Calculated properties

optB88-vdW//r²SCAN+rVV10 predicts that an inhibitor layer of hexafluoroacetylacetone (enol) (bound by Hhfac + OH* → C5HO2F6* + H2O) on a-HfO2 slab with 6.7 surface OH per nm² (cell footprint 1.19 nm²) (remark: r2SCAN+rVV10 missed its lab check on layers' densities and losses; one patch of a glass that a learned potential made) has a full-layer coverage, until sites run out or further molecules gain over 0.8 eV less than the first of 2.5 molecules per nm².